When monoclinic C8H7Br2NO in No. 14 is calculated with r2SCAN+rVV10 shifted to the HSE06 gap, the long-wavelength refractive index is 1.88, the high-frequency relative permittivity is 3.55, the refractive index n (λ = 589 nm) is 1.97, the long-wavelength refractive-index anisotropy is 0.475, the refractive-index anisotropy at 589 nm is 0.537 and the constringence is 11. When monoclinic AgBiBr4 in No. 10 is calculated with r2SCAN+rVV10 shifted to the HSE06 gap, the long-wavelength refractive index is 2.23, the high-frequency relative permittivity is 4.98, the refractive index n (λ = 589 nm) is 2.35, the long-wavelength refractive-index anisotropy is 0.074, the refractive-index anisotropy at 589 nm is 0.102 and the photon energy at which the direct absorption coefficient reaches 1 μm⁻¹ is 3.04 eV. When monoclinic C8H12Ag2FeN4O2S2 in No. 14 is calculated with r2SCAN+rVV10 shifted to the HSE06 gap, the long-wavelength refractive index is 1.84, the high-frequency relative permittivity is 3.38, the refractive index n (λ = 589 nm) is 1.90, the long-wavelength refractive-index anisotropy is 0.186, the refractive-index anisotropy at 589 nm is 0.214 and the constringence is 18. When orthorhombic Au5O2Rb7 in No. 71 is calculated with r2SCAN shifted to the HSE06 gap, the long-wavelength refractive index is 2.12, the high-frequency relative permittivity is 4.48, the refractive index n (λ = 589 nm) is 2.27, the long-wavelength refractive-index anisotropy is 0.060, the refractive-index anisotropy at 589 nm is 0.071 and the photon energy at which the direct absorption coefficient reaches 1 μm⁻¹ is 2.31 eV. We ran r2SCAN shifted to the HSE06 gap on triclinic BBeLiO3 in No. 2 and found that its long-wavelength refractive index is 1.60, its high-frequency relative permittivity is 2.55, its refractive index n (λ = 589 nm) is 1.61, its long-wavelength refractive-index anisotropy is 0.065, its refractive-index anisotropy at 589 nm is 0.067 and its constringence is 85. We ran r2SCAN+rVV10 shifted to the HSE06 gap on TcBr3 in Pmmn and found that its long-wavelength refractive index is 2.54, its high-frequency relative permittivity is 6.43, its refractive index n (λ = 589 nm) is 2.37, its long-wavelength refractive-index anisotropy is 0.684, its refractive-index anisotropy at 589 nm is 0.425 and its photon energy at which the direct absorption coefficient reaches 1 μm⁻¹ is 1.54 eV. When hexagonal Bi2O6Sr in No. 193 is calculated with r2SCAN shifted to the HSE06 gap, the long-wavelength refractive index is 2.00, the high-frequency relative permittivity is 3.99, the refractive index n (λ = 589 nm) is 2.08, the long-wavelength refractive-index anisotropy is 0.066, the refractive-index anisotropy at 589 nm is 0.064 and the constringence is 14. We ran r2SCAN shifted to the HSE06 gap on orthorhombic AsCaMn2N in No. 63 and found that its long-wavelength refractive index is 3.37, its high-frequency relative permittivity is 11.4, its refractive index n (λ = 589 nm) is 4.16, its long-wavelength refractive-index anisotropy is 0.358, its refractive-index anisotropy at 589 nm is 0.119 and its photon energy at which the direct absorption coefficient reaches 1 μm⁻¹ is 1.58 eV. We ran r2SCAN+rVV10 shifted to the HSE06 gap on monoclinic Br8Ga2Pb in No. 12 and found that its long-wavelength refractive index is 1.92, its high-frequency relative permittivity is 3.68, its refractive index n (λ = 589 nm) is 1.98, its long-wavelength refractive-index anisotropy is 0.097, its refractive-index anisotropy at 589 nm is 0.110 and its constringence is 22. When orthorhombic rubidium tetrafluoroferrate(III) in No. 57 is calculated with r2SCAN+U shifted to the HSE06 gap, the long-wavelength refractive index is 1.52, the high-frequency relative permittivity is 2.32, the refractive index n (λ = 589 nm) is 1.54, the long-wavelength refractive-index anisotropy is 0.038, the refractive-index anisotropy at 589 nm is 0.042 and the constringence is 42. We ran r2SCAN shifted to the HSE06 gap on hexagonal LiS7SiY3 in No. 173 and found that its long-wavelength refractive index is 2.50, its high-frequency relative permittivity is 6.23, its refractive index n (λ = 589 nm) is 2.63, its long-wavelength refractive-index anisotropy is 0.008, its refractive-index anisotropy at 589 nm is 0.008 and its constringence is 15. We ran r2SCAN shifted to the HSE06 gap on rhombohedral BaFr2O6P2 in No. 166 and found that its long-wavelength refractive index is 1.73, its high-frequency relative permittivity is 2.99, its refractive index n (λ = 589 nm) is 1.75, its long-wavelength refractive-index anisotropy is 0.005, its refractive-index anisotropy at 589 nm is 0.004 and its constringence is 54. When triclinic C28H20N2 in No. 2 is calculated with r2SCAN+rVV10 shifted to the HSE06 gap, the long-wavelength refractive index is 2.04, the high-frequency relative permittivity is 4.16, the refractive index n (λ = 589 nm) is 2.47, the long-wavelength refractive-index anisotropy is 0.661, the refractive-index anisotropy at 589 nm is 1.498 and the photon energy at which the direct absorption coefficient reaches 1 μm⁻¹ is 2.29 eV. We ran r2SCAN+U shifted to the HSE06 gap on Mg2ZnMnO4 in I-42m and found that its long-wavelength refractive index is 1.80, its high-frequency relative permittivity is 3.26, its refractive index n (λ = 589 nm) is 1.86, its long-wavelength refractive-index anisotropy is 0.006, its refractive-index anisotropy at 589 nm is 0.014 and its photon energy at which the direct absorption coefficient reaches 1 μm⁻¹ is 2.74 eV. We ran r2SCAN shifted to the HSE06 gap on rhombohedral Na2O8PbRu3 in No. 160 and found that its long-wavelength refractive index is 2.92, its high-frequency relative permittivity is 8.55, its refractive index n (λ = 589 nm) is 2.72, its long-wavelength refractive-index anisotropy is 0.824, its refractive-index anisotropy at 589 nm is 0.459 and its photon energy at which the direct absorption coefficient reaches 1 μm⁻¹ is 1.40 eV. We ran r2SCAN shifted to the HSE06 gap on tetragonal barium molybdate in No. 141 and found that its long-wavelength refractive index is 1.84, its high-frequency relative permittivity is 3.39, its refractive index n (λ = 589 nm) is 1.88, its long-wavelength refractive-index anisotropy is 0.096, its refractive-index anisotropy at 589 nm is 0.103 and its constringence is 34. We ran r2SCAN+rVV10 shifted to the HSE06 gap on orthorhombic Cl5CsHf in No. 71 and found that its long-wavelength refractive index is 1.80, its high-frequency relative permittivity is 3.23, its refractive index n (λ = 589 nm) is 1.84, its long-wavelength refractive-index anisotropy is 0.062, its refractive-index anisotropy at 589 nm is 0.068 and its constringence is 28. When trigonal HfO9Rh2Sr4 in No. 150 is calculated with r2SCAN shifted to the HSE06 gap, the long-wavelength refractive index is 2.08, the high-frequency relative permittivity is 4.31, the refractive index n (λ = 589 nm) is 2.13, the long-wavelength refractive-index anisotropy is 0.192, the refractive-index anisotropy at 589 nm is 0.215 and the constringence is 28. We ran r2SCAN shifted to the HSE06 gap on BaSbO3 in C2/m and found that its long-wavelength refractive index is 2.35, its high-frequency relative permittivity is 5.53, its refractive index n (λ = 589 nm) is 2.63, its long-wavelength refractive-index anisotropy is 0.017, its refractive-index anisotropy at 589 nm is 0.028 and its photon energy at which the direct absorption coefficient reaches 1 μm⁻¹ is 2.71 eV. When tetragonal KLiS in No. 129 is calculated with r2SCAN shifted to the HSE06 gap, the long-wavelength refractive index is 1.89, the high-frequency relative permittivity is 3.56, the refractive index n (λ = 589 nm) is 1.94, the long-wavelength refractive-index anisotropy is 0.015, the refractive-index anisotropy at 589 nm is 0.019 and the constringence is 22. When monoclinic AsCl3P2Sr6 in No. 12 is calculated with r2SCAN+rVV10 shifted to the HSE06 gap, the long-wavelength refractive index is 2.26, the high-frequency relative permittivity is 5.11, the refractive index n (λ = 589 nm) is 2.56, the long-wavelength refractive-index anisotropy is 0.018, the refractive-index anisotropy at 589 nm is 0.126 and the photon energy at which the direct absorption coefficient reaches 1 μm⁻¹ is 2.28 eV. We ran r2SCAN shifted to the HSE06 gap on orthorhombic InS6Y3 in No. 58 and found that its long-wavelength refractive index is 2.65, its high-frequency relative permittivity is 7.03, its refractive index n (λ = 589 nm) is 2.87, its long-wavelength refractive-index anisotropy is 0.079, its refractive-index anisotropy at 589 nm is 0.128 and its photon energy at which the direct absorption coefficient reaches 1 μm⁻¹ is 2.46 eV. When CdZnAsI in R3m is calculated with r2SCAN+rVV10 shifted to the HSE06 gap, the long-wavelength refractive index is 2.72, the high-frequency relative permittivity is 7.38, the refractive index n (λ = 589 nm) is 3.05, the long-wavelength refractive-index anisotropy is 0.128, the refractive-index anisotropy at 589 nm is 0.219 and the photon energy at which the direct absorption coefficient reaches 1 μm⁻¹ is 1.12 eV. When hydrochlorothiazide form I (C7H8ClN3O4S2) is calculated with r2SCAN+rVV10 shifted to the HSE06 gap, the long-wavelength refractive index is 1.74, the high-frequency relative permittivity is 3.04, the refractive index n (λ = 589 nm) is 1.79, the long-wavelength refractive-index anisotropy is 0.315, the refractive-index anisotropy at 589 nm is 0.374 and the constringence is 21.